First-principles data

At the PBEsol on HSE06 geometries level, a manganese substitutional in elemental silicon (charge state -1, S = 2, approximately Cs symmetry) (remark: may be spin-contaminated) shows a net spin magnetization summed over all Mn sites of 3.67 electrons and a net spin magnetization summed over all Si sites of 0.33 electrons.

At the DD-PBE0 on HSE06 geometries level, a manganese atom occupying a silicon lattice site in beta-trisilicon tetranitride (charge state +1, S = 1, approximately Cs symmetry) shows a net spin magnetization summed over all Mn sites of 2.02 electrons, a net spin magnetization summed over all N sites of -0.08 electrons and a net spin magnetization summed over all Si sites of 0.06 electrons.

At the DD-PBE0 on HSE06 geometries level, Mn on Zn's site in wurtzite ZnO (P63mc) (charge +2, spin 3/2, about Cs symmetry) shows a net spin magnetization summed over all Mn sites of 2.84 electrons, a net spin magnetization summed over all O sites of 0.12 electrons and a net spin magnetization summed over all Zn sites of 0.04 electrons.